Computed values

Task: estimate the r2SCAN-D4/SMD//B3LYP-D4 with 12 explicit outer waters result for TaO(OH)₃(H₂O)₂ + C₅H₈O₂ = Ta(C₅H₇O₂)(OH)₄ + 2 H₂O (aqueous) (ligand, in any protonation state: acetylacetonate) (remark: not checked against measurements, and ωB97M-V/SMD's mean absolute error on binding constants is 1.8 log units).
Answer: log Keq at 25 °C 7.3